With PET-MAD (a learned potential), we obtain for the silicon atom jump along the Si(III)–O–Si(III) linkage (across 27, 138° Si–O–Si angle) at the model B interface between Si(110) and SiO<sub>2</sub> an energy of formation relative to the atom in the silicon crystal of 3.07 eV.